Relaxed structures from a DFT study of Al on Ga's site near the interface of amorphous Al2O3 on amorphous InGaZnO4

They can include metastable forms and reference structures, such as a clean host or a free molecule. Learned potentials proposed many of the starting structures, and made any amorphous part.

A periodic cell (Al52Ga20In20O158Zn20), relaxed in r2SCAN:
270
Lattice="11 0 0 0 11 0 0 0 25.6374" pbc="T T T"
O 7.608 9.398 0.118
O 0.362 9.97 0.187
In 2.592 3.966 0.465
O 5.777 7.148 0.607
Zn 3.448 0.582 0.723
Zn 6.678 10.823 0.909
In 3.668 7.549 1.048
In 9.462 9.108 1.027
O 5.776 3.15 1.079
Ga 5.718 5.269 1.077
O 1.493 7.78 1.12
O 3.868 5.404 1.239
O 9.123 5.236 1.318
O 9.072 3.738 1.411
In 0.148 6.206 1.368
O 10.933 1.095 1.539
Zn 0.014 2.983 1.505
O 3.373 9.825 1.556
O 2.929 2.232 1.67
Zn 1.496 9.66 1.823
O 0.974 4.428 2.246
O 5.663 0.281 2.436
O 8.694 10.502 2.413
O 9.65 7.538 2.522
Ga 5.88 2.134 2.559
O 6.42 5.497 2.835
Ga 10.254 0.278 3.032
O 4.315 7.713 3.072
Zn 8.415 5.941 3.161
O 7.485 1.921 3.378
O 0.371 9.768 3.42
Ga 2.852 2.095 3.501
In 4.21 9.89 3.531
O 1.028 6.717 3.601
Zn 8.949 2.93 3.808
O 4.668 2.677 3.876
Zn 5.026 4.72 4.021
Ga 1.339 4.873 4.034
Ga 10.732 8.011 3.971
O 2.824 0.38 4.084
In 7.341 10.89 4.133
Zn 2.861 7.132 4.237
O 9.461 4.643 4.272
O 10.192 1.462 4.41
In 6 7.34 4.364
O 1.676 3.041 4.52
O 5.963 9.401 4.537
O 3.222 5.222 4.567
O 7.914 6.861 5.011
Zn 1.542 10.243 5.032
O 2.891 8.851 5.098
O 6.238 4.177 5.508
O 8.758 10.087 5.452
Ga 5.553 2.471 5.631
O 6.538 0.978 5.823
Zn 0.118 3.09 5.82
O 10.664 8.179 5.758
O 0.867 5.03 5.927
In 8.348 4.919 6.053
O 5.012 6.842 6.172
In 9.742 0.64 6.401
In 2.76 4.178 6.484
O 3.991 2.383 6.628
In 8.658 8.265 6.594
O 9.383 2.813 6.684
O 0.833 10.847 6.75
Zn 0.283 6.627 6.814
In 3.837 8.361 6.935
Zn 2.583 1.011 7.186
O 1.37 2.681 7.331
O 4.121 10.473 7.298
O 9.408 6.347 7.411
Zn 5.665 5.51 7.46
O 1.732 7.762 7.643
In 6.334 10.884 7.601
O 7.036 8.888 7.798
O 7.364 4.53 7.874
Ga 0.806 9.381 7.929
O 8.44 0.507 8.072
O 4.032 4.559 8.097
In 8.064 2.617 8.465
O 6.041 1.912 8.571
Ga 4.378 2.76 8.614
O 10.111 9.096 8.654
In 0.318 3.152 9.073
Zn 8.525 5.588 9.06
O 4.175 8.393 9.052
O 3.275 1.244 9.152
Ga 3.861 10.293 9.202
O 5.938 6.21 9.339
O 1.945 9.839 9.379
O 9.422 3.839 9.613
Zn 2.287 7.667 9.611
O 10.914 1.196 9.679
In 6.307 8.249 9.676
O 5.657 10.464 9.831
In 9.322 10.919 9.925
O 1.866 3.965 10.102
Zn 1.616 0.542 10.213
Ga 10.028 7.934 10.175
O 8.356 7.111 10.273
O 4.625 3.437 10.442
Ga 4.734 5.316 10.376
O 0.543 6.963 10.42
Zn 6.096 1.32 10.538
O 8.039 1.521 10.552
O 3.24 6.443 10.796
Ga 2.987 3.003 11.297
O 9.816 9.415 11.33
In 9.169 2.829 11.694
In 1.336 5.402 11.65
O 2.208 1.423 11.782
O 3.38 9.37 11.865
Zn 7.564 6.278 11.967
Ga 4.253 7.543 12
O 5.904 8.529 11.973
O 10.956 3.729 12.124
O 5.478 5.959 12.062
O 5.21 1.263 12.247
O 8.146 4.524 12.419
Zn 5.014 10.362 12.356
O 2.894 4.242 12.62
O 10.137 1.16 12.84
Ga 0.963 1.29 13.116
Ga 9.811 8.929 13.105
O 8.317 7.741 13.235
Ga 2.285 9.114 13.341
O 0.561 8.247 13.449
Zn 4.412 4.944 13.456
O 3.274 7.336 13.525
Ga 5.932 2.047 13.706
O 0.644 5.563 13.708
O 7.786 2.186 13.815
Ga 6.704 8.446 13.762
Al 10.99 3.97 13.876
O 1.501 10.745 13.944
O 5.893 3.849 14.061
Al 7.771 4.054 14.076
O 6.263 10.201 14.063
O 0.998 2.62 14.368
O 9.495 9.918 14.604
Al 0.671 6.96 14.683
In 9.3 1.046 14.813
O 9.492 3.849 14.852
O 7.484 5.562 15.064
O 3.112 9.226 15.12
O 5.754 7.604 15.224
Al 3.671 7.505 15.331
O 5.319 1.442 15.39
O 4.148 5.692 15.377
O 10.226 7.209 15.637
Al 1.935 10.42 15.672
Al 6.188 10.921 15.664
Al 5.847 5.657 15.842
O 1.999 6.764 15.781
O 3.069 3.388 15.868
Al 1.396 2.522 16.125
Al 2.501 5.047 16.121
Al 8.666 6.462 16.064
Al 9.832 8.95 16.06
O 7.827 0.268 16.242
O 2.226 0.985 16.318
Al 4.592 2.738 16.43
O 0.705 4.254 16.447
O 8.201 8.215 16.376
O 0.462 9.641 16.397
O 10.537 1.862 16.466
Al 9.852 3.567 16.691
O 5.744 4.073 16.811
O 5.543 9.75 16.8
Al 6.515 8.202 16.92
O 8.076 2.766 17.215
O 8.928 5.117 17.219
O 3.994 7.671 17.29
O 6.651 6.37 17.382
Al 7.298 4.274 17.622
O 2.717 10.137 17.708
Al 7.898 1.121 17.781
Al 4.199 9.315 17.84
O 4.272 1.877 17.927
O 2.616 5.21 17.888
O 1.532 2.511 18.127
Al 0.978 9.543 18.105
Al 2.611 1.008 18.158
Al 2.771 6.879 18.323
Al 1.137 4.303 18.476
O 10.262 3.455 18.562
O 1.381 7.906 18.569
O 10.186 9.043 18.58
O 6.485 0.503 18.676
Al 10.881 1.766 18.696
O 6.77 8.485 18.707
O 9.315 0.78 18.771
O 0.849 0.165 18.862
O 0.098 5.705 18.902
Al 7.217 6.773 19.128
O 7.473 4.658 19.343
Al 9.457 4.997 19.264
Al 10.697 7.391 19.282
O 8.938 6.784 19.381
Al 5.071 1.432 19.452
O 4.577 9.319 19.623
Al 9.486 10.264 19.654
Al 6.399 9.932 19.787
O 3.35 0.792 19.903
O 3.509 6.741 19.928
O 1.879 4.238 20.263
O 5.971 6.35 20.326
O 5.924 2.756 20.402
O 0.426 1.876 20.504
O 8.004 10.138 20.525
Al 0.966 0.165 20.74
Al 6.12 4.584 20.71
Al 4.874 7.729 20.711
O 2.029 9.7 20.83
O 5.581 0.283 20.922
O 9.735 4.684 21.04
Al 2.975 5.434 20.974
O 0.123 7.417 21.003
Al 3.727 10.346 20.985
O 10.438 10.33 21.09
Al 1.347 3.007 21.414
O 6.238 8.706 21.446
O 4.387 4.522 21.589
Al 6.498 1.634 21.71
Al 0.159 5.732 21.824
Al 1.671 8.125 21.751
O 3.67 8.329 21.959
O 1.946 6.299 22.105
Al 7.643 9.477 22.113
O 8.191 2.121 22.176
Al 8.741 3.872 22.237
O 7.148 4.706 22.233
O 2.731 2.381 22.391
O 1.016 0.374 22.565
O 0.628 4.031 22.606
O 3.854 10.884 22.8
Al 4.139 3.311 22.86
Al 10.641 10.15 22.855
O 9.111 8.986 22.967
O 5.574 2.26 23.106
O 7.07 10.968 23.097
Al 2.468 0.859 23.305
O 10.262 6.017 23.312
O 0.783 8.782 23.274
O 5.088 6.439 23.488
Al 6.619 5.718 23.598
Al 4.166 7.88 23.575
Al 8.374 1.144 23.702
Al 5.343 10.748 23.747
Al 9.433 7.428 23.804
O 9.244 3.793 23.966
O 9.911 0.391 24.102
O 7.69 7.066 24.097
Al 0.013 4.243 24.221
O 5.412 9.047 24.203
O 4.036 3.39 24.628
O 2.88 8.036 24.727
O 2.094 0.751 24.98
Al 5.605 2.474 25.016
Al 1.099 8.395 25.017
O 7.499 1.92 25.054
O 6.685 4.666 25.055
Al 6.627 8.109 25.097
O 0.309 2.694 25.192
O 5.19 0.683 25.265
O 1.039 5.197 25.317
O 10.299 7.681 25.335
Al 0.317 0.841 25.377
Ga 8.164 3.616 25.438

A periodic cell (Al105Ga39In40O316Zn40, charge +2), relaxed in HSE06:
540
Lattice="11 11 0 -11 11 0 0 0 25.6374" pbc="T T T"
O -3.451 9.295 0.154
O 7.583 9.471 0.22
O 0.279 9.903 0.19
O 0.287 20.92 0.222
Ga -2.668 3.705 0.274
In 2.591 3.943 0.462
In 2.583 14.941 0.453
O 5.736 7.208 0.596
Zn 6.852 11.205 0.647
O -5.296 7.123 0.662
Zn -7.514 11.546 0.695
Zn 3.459 11.587 0.66
Zn -4.452 10.694 0.852
In 3.617 7.517 1.022
In -1.582 8.994 0.976
Ga -5.273 16.331 1.026
O -2.023 5.286 1.052
In -0.039 6.091 1.131
In -7.401 7.508 1.058
O 1.413 7.664 1.065
O -5.131 14.151 1.059
Ga 5.655 16.242 1.09
In -1.593 20.107 1.072
O 3.877 5.388 1.21
O 5.731 14.19 1.185
O 1.444 18.764 1.152
O -1.986 14.756 1.27
O -1.928 16.217 1.262
O 3.802 16.378 1.296
In 0.094 17.186 1.322
O 3.334 9.823 1.542
O -0.108 12.076 1.52
Zn -0.085 13.98 1.45
O -1.892 2.651 1.599
Zn 0.015 2.866 1.607
O -7.637 9.808 1.59
O -7.921 13.222 1.636
O 0.418 0.938 1.72
O 2.853 13.215 1.666
Zn 1.472 9.563 1.758
Zn -9.527 9.698 1.823
O 0.951 4.451 2.169
O 5.794 11.274 2.34
O 0.842 15.419 2.282
O -2.262 10.352 2.449
O -5.316 11.255 2.419
O -1.315 7.461 2.479
O 8.815 10.557 2.514
Ga -5.037 13.1 2.51
O -1.364 18.513 2.538
Ga 5.808 13.095 2.594
O -4.604 16.565 2.82
O -4.642 5.513 2.872
Zn -2.565 5.764 2.909
O 4.306 7.716 3.036
Ga -0.728 11.197 2.981
O -6.727 7.68 3.076
Ga 10.38 11.303 3.083
Zn -2.591 16.86 3.111
O 0.41 9.71 3.398
In 4.26 9.903 3.431
O -3.466 12.842 3.389
Ga -8.075 13.028 3.439
Zn -2.141 2.844 3.499
In -6.785 9.846 3.525
Ga 2.78 13.057 3.487
O 0.407 20.721 3.491
O 1.109 6.711 3.665
O 1.015 17.687 3.665
O 7.179 13.038 3.803
O -6.259 13.624 3.835
Ga 1.413 4.872 3.935
Ga -0.232 7.948 3.895
O 4.565 13.642 3.889
Zn -5.941 15.658 3.967
Zn 4.959 15.652 4.003
Ga 1.297 15.842 4.04
Ga -0.268 18.989 3.964
In -3.638 10.819 4.088
In 7.359 10.912 4.137
O 2.855 11.346 4.067
O -8.105 11.359 4.146
Zn -2.062 13.777 4.137
Zn 2.908 7.126 4.244
Zn 2.845 18.092 4.245
O -1.705 4.532 4.253
In -5.01 7.284 4.285
In 5.987 7.347 4.293
O -1.646 15.587 4.305
O 1.732 3.022 4.384
O -5.012 9.34 4.443
O 5.998 9.395 4.423
O -0.767 12.296 4.426
O -0.843 1.47 4.482
O 3.277 5.187 4.539
O 1.628 14.005 4.543
O 3.175 16.175 4.585
O -3.129 6.866 4.995
Zn -9.416 10.195 5.042
Zn 1.58 10.19 4.989
O -3.128 17.887 4.996
O -8.081 8.809 5.119
O 2.961 8.843 5.099
O -4.712 15.117 5.44
O -2.309 10.045 5.504
O 8.723 10.098 5.521
Ga -5.388 13.411 5.572
Ga 5.599 13.392 5.557
O 6.114 15.175 5.559
Zn 0.132 2.995 5.656
O -0.376 8.134 5.683
O -0.396 19.138 5.749
O 0.874 4.947 5.84
O -4.421 11.915 5.81
In -2.763 4.972 5.945
O 6.497 11.876 5.928
Zn 0.117 14.092 5.913
In -2.742 15.998 6.021
O 0.862 15.986 5.961
O -5.97 6.832 6.128
O 5.057 6.859 6.143
In 2.773 4.075 6.37
In -1.23 11.533 6.387
In 2.766 15.074 6.44
In -2.36 8.199 6.527
In 9.766 11.575 6.48
O -1.669 13.679 6.546
O -6.924 13.328 6.579
O 4.025 13.321 6.625
In -2.37 19.252 6.574
Zn 0.286 6.578 6.684
O -10.172 10.773 6.74
O 0.84 10.779 6.722
Zn 0.267 17.612 6.787
In -7.134 8.317 6.919
In 3.859 8.346 6.914
O -1.298 2.634 7.003
Zn -8.325 11.967 7.132
O 1.461 2.587 7.193
Zn 2.627 11.973 7.198
O -1.594 6.317 7.337
O -6.827 10.421 7.251
O 4.128 10.429 7.305
Zn -5.367 5.41 7.395
O 1.366 13.633 7.378
O -1.628 17.345 7.382
Zn -5.38 16.514 7.485
O 1.724 7.737 7.599
In -4.596 10.84 7.58
O 1.73 18.744 7.631
In 6.363 10.834 7.672
O -3.57 4.461 7.785
O -3.913 8.85 7.791
O 7.05 8.828 7.828
O -3.636 15.515 7.837
Ga 0.829 9.349 7.934
O 4.008 4.509 7.967
O 4 15.5 8.047
Ga 0.829 20.358 7.954
O 8.435 11.443 8.14
O -2.493 11.489 8.079
In -2.902 13.597 8.401
In 8.081 13.576 8.498
O -4.903 12.903 8.564
O 6.073 12.904 8.644
Ga -6.578 13.749 8.556
Ga 4.401 13.728 8.609
O -0.852 9.107 8.67
O -0.852 20.088 8.681
In 0.246 3.047 8.839
Zn -2.423 5.539 8.996
O 4.191 8.35 9.013
O -6.792 8.365 9.01
Zn -2.451 16.551 9.037
Ga -7.082 10.268 9.143
O -7.655 12.2 9.103
Ga 3.886 10.244 9.186
O 3.315 12.195 9.156
In 0.367 14.085 9.165
O -5.072 6.152 9.272
O 5.908 6.163 9.361
O -8.991 9.817 9.353
O 1.979 9.797 9.366
O -1.544 14.786 9.511
O -0.018 1.109 9.553
O -1.569 3.802 9.62
Zn 2.279 7.612 9.568
In -4.689 8.179 9.63
Zn 2.293 18.648 9.595
In 6.284 8.19 9.684
O -5.266 10.416 9.719
O 0.01 12.117 9.657
O 5.694 10.408 9.788
In -1.61 10.924 9.931
O 1.704 3.921 10.003
In 9.38 10.93 9.971
O 1.861 14.994 10.127
O -2.647 7.078 10.213
Ga -0.992 7.933 10.166
Zn -9.318 11.533 10.178
Ga -0.983 18.924 10.182
Zn 1.704 11.48 10.266
O -2.64 18.073 10.254
O 0.512 6.953 10.391
O -6.454 14.453 10.363
O 4.594 14.454 10.422
Ga 4.739 16.321 10.38
O 0.531 17.958 10.415
Ga 4.721 5.309 10.458
Zn -4.839 12.239 10.502
O -2.894 12.496 10.536
Zn 6.145 12.255 10.566
O 8.093 12.496 10.583
O 3.233 6.459 10.788
O 3.253 17.46 10.781
Ga 2.887 3.036 11.181
O -1.237 9.405 11.319
Ga 2.99 14.04 11.317
O -1.234 20.398 11.33
In 1.245 5.367 11.597
In -1.817 2.843 11.724
O -8.804 12.444 11.745
In 1.319 16.417 11.662
O 2.205 12.464 11.793
In -1.871 13.783 11.781
O -5.09 8.527 11.932
O -7.613 9.374 11.88
O 3.37 9.396 11.891
O -5.516 5.97 12.033
Zn -3.425 6.282 11.964
Ga 4.224 7.548 12.018
Ga -6.743 7.554 11.996
O 5.885 8.514 11.957
Zn -3.441 17.282 11.992
O 5.453 5.959 12.095
O -0.089 14.729 12.109
O -0.055 3.735 12.167
O -5.705 12.225 12.203
O 5.252 12.25 12.252
O -2.858 4.526 12.405
Zn -6.004 10.352 12.424
O -2.881 15.514 12.401
O 2.883 4.289 12.489
Zn 4.975 10.363 12.454
O 2.893 15.293 12.613
O -0.847 1.151 12.825
O -0.839 12.146 12.859
Ga 0.977 1.298 13.111
Ga -1.199 8.94 13.117
Ga -1.202 19.933 13.121
O -2.694 7.762 13.2
Ga 0.983 12.306 13.152
O -2.708 18.764 13.217
O 0.547 8.271 13.445
Ga -8.719 9.11 13.351
Ga 2.278 9.124 13.376
O 0.548 19.255 13.438
Zn 4.357 4.906 13.486
O 3.261 7.367 13.542
Zn 4.416 15.97 13.472
O 3.285 18.338 13.517
O 0.64 5.594 13.67
Ga -5.046 13.034 13.679
Ga 5.95 13.059 13.716
O 0.583 16.59 13.664
Ga -4.3 8.443 13.761
Ga 6.685 8.445 13.777
O -3.187 13.192 13.77
O 7.803 13.198 13.803
Al 0.016 3.996 13.92
O -9.478 10.753 13.934
Al -0.033 14.986 13.871
O 1.529 10.767 13.968
O -5.117 14.828 14.026
O 5.904 14.86 14.03
Al -3.223 4.073 14.07
O -4.75 10.191 14.069
O 6.234 10.194 14.081
Al -3.249 15.073 14.075
O 1.034 2.632 14.343
O 1.01 13.665 14.358
O -1.511 9.924 14.613
O 9.488 9.929 14.606
Al 0.661 6.97 14.674
Al 0.642 17.963 14.676
O -1.511 3.867 14.841
In -1.698 12.046 14.826
In 9.298 12.052 14.806
O -1.53 14.873 14.839
O -3.515 5.583 15.05
O -3.538 16.585 15.05
O -7.898 9.22 15.11
O 3.109 9.238 15.137
O -5.243 7.612 15.212
O 5.745 7.619 15.234
Al -7.341 7.503 15.334
O 4.143 5.706 15.371
Al 3.652 7.515 15.354
O -5.673 12.449 15.358
O 5.313 12.458 15.384
O 4.154 16.702 15.382
O -0.789 7.221 15.621
O -0.803 18.223 15.622
Al -9.058 10.425 15.676
Al 1.953 10.44 15.711
Al -4.819 10.927 15.67
Al 6.172 10.935 15.683
O 1.986 17.751 15.743
O 3.083 3.409 15.848
Al -5.147 5.672 15.846
O 1.986 6.766 15.774
O 3.067 14.406 15.88
Al -5.162 16.697 15.857
Al 1.405 2.534 16.107
Al 2.487 5.055 16.135
Al -2.349 6.477 16.078
Al -1.161 8.956 16.075
Al 1.382 13.546 16.131
Al 2.492 16.055 16.135
Al -2.365 17.481 16.078
Al -1.174 19.962 16.068
O -3.183 11.299 16.229
O 7.815 11.291 16.229
O -8.767 11.998 16.299
O 2.226 12.019 16.328
O -0.465 1.871 16.411
O 0.712 4.263 16.373
O -2.801 8.233 16.378
O 8.19 8.24 16.375
O 0.466 9.658 16.397
O -0.48 12.886 16.418
Al -6.395 13.755 16.406
Al 4.589 13.752 16.444
O 0.693 15.27 16.435
O 0.461 20.645 16.383
Al -1.151 3.566 16.672
Al -1.156 14.582 16.69
O -5.46 9.751 16.797
O 5.525 9.759 16.809
O -5.248 15.097 16.789
O 5.757 15.081 16.788
Al -4.484 8.208 16.927
Al 6.512 8.229 16.941
O -2.079 5.116 17.206
O -2.929 13.786 17.222
O 8.086 13.772 17.22
O -2.084 16.128 17.212
O -7.028 7.675 17.282
O 3.971 7.677 17.308
O -4.345 6.385 17.365
O -4.343 17.398 17.377
Al -3.704 4.272 17.624
Al -3.707 15.293 17.629
O -8.282 10.147 17.676
O 2.713 10.168 17.699
Al -6.807 9.316 17.835
Al -3.098 12.14 17.777
Al 7.899 12.128 17.783
O 2.6 5.217 17.897
Al 4.185 9.324 17.859
O -6.715 12.893 17.897
O 2.592 16.23 17.893
O 4.287 12.914 17.95
O 1.536 2.527 18.097
Al 0.975 9.569 18.11
Al -8.382 12.024 18.135
O 1.512 13.53 18.13
Al 0.972 20.553 18.092
Al 2.623 12.049 18.172
Al 2.764 17.891 18.34
Al 2.75 6.885 18.351
O -0.709 3.468 18.514
Al 1.123 4.309 18.487
Al 1.125 15.32 18.496
O 1.38 7.938 18.58
O -0.82 9.059 18.551
O -0.745 14.473 18.562
O 1.376 18.922 18.566
O -0.816 20.062 18.569
Al -0.11 1.772 18.685
O -4.267 8.475 18.715
O 6.748 8.503 18.72
O -4.513 11.519 18.657
O 6.486 11.525 18.671
O 9.333 11.78 18.744
Al -0.117 12.79 18.741
O 0.096 5.734 18.831
O -10.133 11.171 18.845
O -1.681 11.798 18.763
O 0.839 11.18 18.878
O 0.089 16.721 18.915
Al -3.795 6.757 19.136
Al -3.796 17.794 19.142
Al -1.541 5.019 19.204
O -3.542 4.707 19.326
O -2.064 6.805 19.34
Al -0.31 7.405 19.264
O -3.553 15.704 19.343
Al -1.556 16.025 19.264
Al -0.31 18.412 19.283
Al -5.918 12.461 19.425
O -2.07 17.808 19.36
Al 5.104 12.479 19.49
O -6.439 9.34 19.62
O 4.553 9.34 19.637
Al -1.511 10.275 19.636
Al 9.476 10.276 19.657
Al -4.612 9.946 19.776
Al 6.382 9.961 19.809
O -7.635 11.823 19.869
O 3.339 11.848 19.902
O 3.513 17.745 19.93
O 3.463 6.752 19.968
O 1.831 4.256 20.297
O 5.943 6.388 20.334
O 1.882 15.246 20.276
O -5.021 6.368 20.367
O -5.096 13.803 20.389
O 0.436 1.872 20.467
O -2.999 10.129 20.493
O 7.993 10.176 20.523
O 0.424 12.888 20.526
O 5.978 13.776 20.456
Al -6.136 7.742 20.72
Al 4.852 7.766 20.74
Al -10.046 11.163 20.726
Al -4.907 15.629 20.73
O -8.957 9.723 20.845
O 2.042 9.728 20.845
Al 0.955 11.168 20.755
Al 6.163 15.593 20.768
O -1.219 4.67 20.928
Al -7.27 10.393 20.943
O -5.403 11.326 20.896
O 5.564 11.33 20.912
Al 2.933 5.447 21.017
O 0.119 7.414 20.987
Al 3.733 10.427 20.973
O -1.299 15.721 21.037
Al 2.968 16.452 20.993
O 0.111 18.455 20.999
O -0.575 10.323 21.082
O -0.568 21.34 21.091
Al 1.304 2.996 21.42
Al 1.332 14.033 21.434
O -4.803 8.762 21.454
O 6.219 8.767 21.458
O 4.357 4.544 21.618
O 4.384 15.555 21.628
Al 1.675 8.122 21.741
Al -4.511 12.688 21.685
Al 0.09 5.719 21.784
Al 6.6 12.646 21.804
Al 0.118 16.774 21.831
Al 1.647 19.149 21.767
O -7.354 8.278 21.982
O 3.625 8.295 21.985
O 1.854 6.255 22.149
Al -3.367 9.496 22.086
Al 7.6 9.613 22.149
O 1.907 17.31 22.103
O -2.825 13.173 22.169
O 8.264 13.31 22.234
O -3.805 4.788 22.285
Al -2.283 14.939 22.255
O -3.882 15.765 22.256
Al -2.113 4.138 22.366
O -8.31 13.414 22.44
O 2.691 13.412 22.449
O -10.001 11.419 22.539
O 0.468 3.941 22.617
O 0.975 11.371 22.577
O 0.562 15.053 22.602
O -7.134 10.899 22.744
Al -0.387 10.122 22.843
O 3.831 10.925 22.788
O -1.929 8.941 22.938
Al -6.871 14.318 22.873
Al 4.131 14.325 22.879
Al -0.396 21.227 22.877
O 9.073 9.098 23.015
O 7.017 11.115 23.028
O -1.164 5.842 23.091
O -3.922 10.972 23.092
O -5.446 13.257 23.093
O 5.594 13.349 23.125
O 0.769 8.766 23.248
Al -8.532 11.833 23.279
Al 2.428 11.857 23.312
O -0.805 17.089 23.285
O 0.743 19.826 23.293
O 5.076 6.508 23.525
O -5.926 6.445 23.642
Al -6.885 7.864 23.603
Al 4.18 7.967 23.601
Al -4.387 16.809 23.619
Al -4.423 5.651 23.69
Al -1.694 7.355 23.735
Al -5.653 10.74 23.691
Al 5.344 10.878 23.719
Al -2.64 12.179 23.678
Al -1.602 18.509 23.801
Al 8.655 12.66 23.854
O -1.814 14.862 23.997
O -1.138 11.359 24.092
O -3.343 18.173 24.122
O -1.688 3.489 24.185
O -3.386 7.029 24.154
O -5.65 9.059 24.231
O 5.406 9.16 24.214
O 9.991 11.521 24.181
Al -0.027 15.188 24.225
Al 0.095 3.91 24.299
O -6.942 14.381 24.645
O 4.039 14.462 24.648
O 2.869 8.078 24.741
O 2.823 19.009 24.754
O -8.844 11.543 24.945
Al 1.065 8.359 24.976
O 2.038 11.693 24.983
O -3.488 13.038 24.989
Al -5.376 13.46 25.002
Al 5.699 13.644 25.021
Al 1.044 19.391 25.029
O -4.335 4.525 25.099
Al -4.474 8.044 25.095
Al 6.602 8.223 25.131
O -4.266 15.751 25.073
O 1.01 5.104 25.197
O -0.718 7.613 25.197
O -5.771 11.665 25.235
O 5.147 11.816 25.233
O 7.481 12.933 25.189
O 0.251 13.639 25.155
O 0.585 2.561 25.323
O 0.993 16.126 25.336
Al 0.266 11.801 25.362
Al -2.892 14.669 25.37
O -0.745 18.679 25.361
Al 0.433 0.738 25.467
